Computed values

NH3* → NH2* + H* on Rh(211) with 1.7 hfac ligands per nm² preadsorbed, 1.78 nm² cell, hfac: hexafluoroacetylacetonate | RPBE//rev-vdW-DF2 (remark: not checked against measurements; the layer has a lower arrangement that the search missed; the search may have missed a lower arrangement of the layer) | ΔE_rxn (species adsorbed separately): 0.01 eV
reaction Ni(EtCp)2* → Ni(cyclo[C(CHCH3)CHCHCHCH])(EtCp)* + H* on Al/Ni-terminated NiAl(110) | harmonic transition-state theory on rev-vdW-DF2 (remark: this method missed its lab check on barriers; an adsorbate's ring lies on the surface, and has nearly left its metal) | log10 of the site-normalized backward rate constant in s⁻¹ at unit coverages, 300 °C: 3.1